We ran DFT-r2SCAN on KYB12 (Fm-3m) and found that its interband ε2 averaged over 800–2500 nm is 0.05. When monoclinic F₆RbScTl₂ (No. 14) is calculated with DFT-r2SCAN, the E_form is -3.09 eV per atom. When TiRhPtIn (I-4m2) is calculated with DFT-r2SCAN, the minimum Rh–In interatomic distance is 2.78 Å, the minimum Ti–Pt interatomic distance is 2.78 Å and the minimum Ti–Rh interatomic distance is 2.78 Å. We ran DFT-r2SCAN on tetragonal Rh₃Ti₄V (No. 123) and found that its magnetic moment per atom is 0.00 μB per atom. When monoclinic AsSc₅Te₅ (No. 12) is calculated with r²SCAN+rVV10, the reflectivity at 450 nm is 36 %, the reflectivity at 550 nm is 35 %, the reflectivity at 633 nm is 32 % and the reflectivity at 650 nm is 32 %. We ran r²SCAN+U+rVV10 on monoclinic Cl₇In₂Mn₂Tl (No. 12) and found that its E(VB) − E(VB−1) in the spin channel of the valence-band maximum is 0.07 eV. We ran DFT-r2SCAN on tetragonal As₂NdPd₂ (No. 139) and found that its Im ε_inter at ħω = 0.5 eV is 36, its Im ε_inter at ħω = 0.75 eV is 33, its Im ε_inter at ħω = 1 eV is 32, its Im ε_inter at ħω = 1.25 eV is 25, its Im ε_inter at ħω = 1.5 eV is 19 and its Im ε_inter at ħω = 2 eV is 13. We ran DFT-r2SCAN on orthorhombic Ba₂PdSi₃ (No. 69) and found that its Im ε_inter at ħω = 0.5 eV is 36, its Im ε_inter at ħω = 0.75 eV is 28, its Im ε_inter at ħω = 1 eV is 21, its Im ε_inter at ħω = 1.25 eV is 16, its Im ε_inter at ħω = 1.5 eV is 11 and its Im ε_inter at ħω = 2 eV is 6.4. When monoclinic BaInNdO₄ (No. 14) is calculated with DFT-HSE06 (remark: 4f levels left out), the theoretical direct gap Eg^dir is 4.25 eV. We ran DFT-r2SCAN on tetragonal EuGeHIr (No. 129) and found that its magnetic moment per atom is 1.70 μB per atom. When BaAu3Sn (P4/nmm) is calculated with DFT-r2SCAN, the theoretical energy gap is 0.00 eV. When tetragonal CaIrZr (No. 129) is calculated with DFT-r2SCAN, the Zr 4d orbital occupancy per atom is 3.2, the occupied Zr 4d band center relative to the Fermi level is -2.54 eV, the Ir 5d orbital occupancy per atom is 8.2 and the occupied Ir 5d band center relative to the Fermi level is -2.88 eV. We ran r²SCAN+rVV10 on triclinic C₁₃H₁₀BrNO₂ (No. 2) and found that its effective mass of electrons is 12.00 m0. We ran DFT-r2SCAN on monoclinic GePt₂Y₂ (No. 15) and found that its reflectance trough wavelength is 410 nm and its reflectivity at the dip wavelength is 37 %. When Hf2TiAg (P4/mmm) is calculated with DFT-r2SCAN, the reflectivity at 450 nm is 56 %, the reflectivity at 550 nm is 64 %, the reflectivity at 633 nm is 67 % and the reflectivity at 650 nm is 68 %. We ran DFT-r2SCAN on BaSr2V2O8 (R-3m) and found that its compression modulus is 87 GPa.